First-principles data

| compound | symmetry | system | method | remark | result |
|---|---|---|---|---|---|
| SiGe5O12 | Cm | under 1.5 GPa pressure | HSE | - | calculated band gap 5.55 eV |
| Na2AgTlF6 | R3 | biaxial ε_∥ = -2%, (11-20) plane | HSE | - | calculated smallest direct gap 2.911 eV; energy relative to the unstrained cell 2.484 meV/atom; mean in-plane stress, positive in tension -1.074 GPa |
| PbGeAl2F10 | C2 | on the lattice of PbGeGa2F10 | HSE | - | calculated smallest direct gap 6.449 eV |
| C4H5N3Se5 | P-1 | - | rVV10 | doubtful: the cell isn't fully relaxed | formation energy 0.19 eV/atom |